Crystal	System	Functional	Remark	Number of gauche defects in the chains [per cell]	⟨N_bonds⟩ (molecule–surface) [per molecule]	Mean S_ads–Cu_surf bond length [Å]
bare (100)-oriented copper surface	ordered monolayer of the thiol C10H5F17S (R-SH → RS* + ½ H2, R = 1H,1H,2H,2H-perfluorodecyl), 3.16 molecules per square nanometre, with 1 in the computational cell	rev-vdW-DF2	without the metal adatoms that real thiolates bind	0	4	2.37